Calculated properties

r2SCAN+rVV10 gives InTeS2 [R-3m] an optical dielectric constant (real part, 633 nm) of 6.3 and an imaginary part of the relative permittivity at 633 nm of 3.1.
r2SCAN predicts that Zr5TiZn3 [P6_3/mcm, No. 193] has a largest on-site spin moment (sphere-integrated) of 1.32 μB, an average spin splitting within 1 eV below the valence band maximum of 0.020 eV, a mean spin splitting ⟨ΔE_s⟩ of the empty bands (lowest 1 eV) of 0.019 eV, a largest transport spin polarization of 0.0 % and an energy difference E_non-AM − E_AM between the most stable non-altermagnetic and altermagnetic orders of 4.8 meV per magnetic atom.